Calculated properties

GGA-PBEsol run on InGaS2 [I4/mcm], on the lattice of InAlS2 finished: average distance from each atom to its closest neighbor = 2.440 angstrom, mean distance d_avg of the 4 nearest atoms from the Ga site = 2.283 angstrom
r²SCAN run on GeHf2 [I4/mcm], shear strain of +3% between the [001] and [110] directions finished: average distance from each atom to its closest neighbor = 2.750 angstrom, shortest Hf nearest-neighbour distance = 2.795 angstrom, distance from hafnium to the furthest atom in its first coordination sphere = 3.534 angstrom
r²SCAN run on YAP (yttrium monoaluminate), ε = +2.4% along [100], all other strain components zero finished: average distance from each atom to its closest neighbor = 1.983 angstrom, shortest Y nearest-neighbour distance = 2.265 angstrom, distance from yttrium to the furthest atom in its first coordination sphere = 2.574 angstrom
rVV10 run on diarsenic triselenide [Pnma], lattice parameters set to As2S3 values finished: average distance from each atom to its closest neighbor = 2.499 angstrom, mean radius of the first coordination shell around the selenium site = 2.546 angstrom